Computed values

We ran HSE06+D3 on a 2D sheet of SrH<sub>2</sub>S<sub>2</sub> (P-3m1, #164) (layer count 2) and found that its calculated smallest direct gap is 4.863 eV and its hole mass (harmonic mean over directions) is 0.814 m_e.
When K at the Sr position in SrZn<sub>5</sub> (P6/mmm, #191) (1-in-6 replacement) is calculated with r2SCAN+D3(BJ), the substitution energy is 1.7 eV.